| compound | case | method | remark | result |
|---|---|---|---|---|
| amorphous Ga-Zn-O with Ga:Zn = 5:1 | O atom (bonded to 3 Ga; to 2 Ga and 1 Zn without the defect; 2.55 Å from the defect) at interstitial H (charge -1; as H on metal; nearest metals Ga at 1.6 Å, Ga at 2.1 Å, Ga at 2.5 Å, Ga at 3.0 Å and Ga at 3.7 Å) | r2SCAN meta-GGA | such values missed their lab check; a learned potential made the glass; usually not the lowest form at this charge; includes a lasting rearrangement of the glass | ¹⁷O quadrupolar coupling constant C_Q 3.62 MHz; EFG asymmetry parameter η 0.89 |
| amorphous Ga-Zn-O with Ga:Zn = 1:1 | O atom (bonded to 1 Ga and 3 Zn; 3.22 Å from the defect) at an O vacancy (charge 0; the missing O was bonded to 1 Ga and 2 Zn; nearest metals Ga at 1.5 Å, Zn at 1.6 Å, Zn at 1.7 Å, Zn at 3.5 Å and Zn at 3.6 Å) | HSE06 on r2SCAN geometries | such values missed their lab check; a learned potential made the glass | ¹⁷O quadrupolar coupling constant C_Q 3.75 MHz |